Computed values

Within r2SCAN+rVV10, Y4GeBiTe2 (P2/m, #10) is found to have a centre of gravity of the occupied Te 5p states with respect to the Fermi energy of -4.12 eV.
La3P2S (P-3m1) was studied in r2SCAN+rVV10, where its centre of gravity of the occupied S 3p states with respect to the Fermi energy equals -4.36 eV.
Within r²SCAN, Y6SbP4 (Cmcm, #63) is found to have a centre of gravity of the occupied P 3p states with respect to the Fermi energy of -3.07 eV.
La6SnSb2Te3 (C2/m, #12) was studied in r2SCAN+rVV10, where its centre of gravity of the occupied Sn 5p states with respect to the Fermi energy equals -1.32 eV, its number of electrons in occupied 5s states per Sb atom equals 1.5, its centre of gravity of the occupied Sb 5s states with respect to the Fermi energy equals -9.21 eV, its number of electrons in occupied 5p states per Sb atom equals 3.7, its centre of gravity of the occupied Sb 5p states with respect to the Fermi energy equals -2.36 eV and its number of electrons in occupied 5s states per Te atom equals 1.6.
La2BiS (R-3m, #166) was studied in r2SCAN+rVV10, where its centre of gravity of the occupied Bi 6p states with respect to the Fermi energy equals -2.12 eV, its number of electrons in occupied 3p states per S atom equals 4.6 and its centre of gravity of the occupied S 3p states with respect to the Fermi energy equals -4.49 eV.
CdGeBi2 (I-42d, #122) was studied in r2SCAN+rVV10, where its centre of gravity of the occupied Bi 6s states with respect to the Fermi energy equals -11.13 eV, its number of electrons in occupied 6p states per Bi atom equals 3.6 and its centre of gravity of the occupied Bi 6p states with respect to the Fermi energy equals -2.55 eV.
Within r2SCAN+rVV10, ZrTeSe (C2/m, #12) is found to have a centre of gravity of the occupied Se 4p states with respect to the Fermi energy of -3.32 eV.
NaGe6As6 (C2/m, #12) was studied in r²SCAN, where its centre of gravity of the occupied As 4p states with respect to the Fermi energy equals -4.23 eV.
Ga2GeTe4 (I-42m, #121) was studied in r2SCAN+rVV10, where its centre of gravity of the occupied Ge 4p states with respect to the Fermi energy equals -3.86 eV, its number of electrons in occupied 5s states per Te atom equals 1.7, its centre of gravity of the occupied Te 5s states with respect to the Fermi energy equals -11.86 eV, its number of electrons in occupied 5p states per Te atom equals 4.2 and its centre of gravity of the occupied Te 5p states with respect to the Fermi energy equals -3.41 eV.
Within r²SCAN, TiNbSi2P2 (P4mm, #99) is found to have a centre of gravity of the occupied P 3p states with respect to the Fermi energy of -3.35 eV.
Y5Bi4As (I4/mmm, #139) was studied in r2SCAN+rVV10, where its centre of gravity of the occupied As 4s states with respect to the Fermi energy equals -10.53 eV, its number of electrons in occupied 4p states per As atom equals 4.1 and its centre of gravity of the occupied As 4p states with respect to the Fermi energy equals -2.52 eV.
Within r2SCAN+rVV10, La4SbTeS2 (Imma, #74) is found to have a centre of gravity of the occupied S 3p states with respect to the Fermi energy of -4.63 eV.
Ag4Ge2Te5 (R-3m, #166) was studied in r2SCAN+rVV10, where its centre of gravity of the occupied Te 5s states with respect to the Fermi energy equals -11.37 eV, its number of electrons in occupied 5p states per Te atom equals 4.4 and its centre of gravity of the occupied Te 5p states with respect to the Fermi energy equals -2.79 eV.
Within r2SCAN+rVV10, La4ScSb5 (I4/mmm, #139) is found to have a centre of gravity of the occupied Sb 5s states with respect to the Fermi energy of -8.58 eV, a number of electrons in occupied 5p states per Sb atom of 3.8 and a centre of gravity of the occupied Sb 5p states with respect to the Fermi energy of -1.78 eV.
Within r2SCAN+rVV10, La4Bi2AsS (Imma, #74) is found to have a centre of gravity of the occupied Bi 6p states with respect to the Fermi energy of -2.02 eV, a number of electrons in occupied 4s states per As atom of 1.5, a centre of gravity of the occupied As 4s states with respect to the Fermi energy of -10.44 eV, a number of electrons in occupied 4p states per As atom of 3.8, a centre of gravity of the occupied As 4p states with respect to the Fermi energy of -2.56 eV and a number of electrons in occupied 3p states per S atom of 4.6.
Ba2GaGeAs (Pmmn, #59) was studied in r2SCAN+rVV10, where its centre of gravity of the occupied As 4p states with respect to the Fermi energy equals -1.73 eV.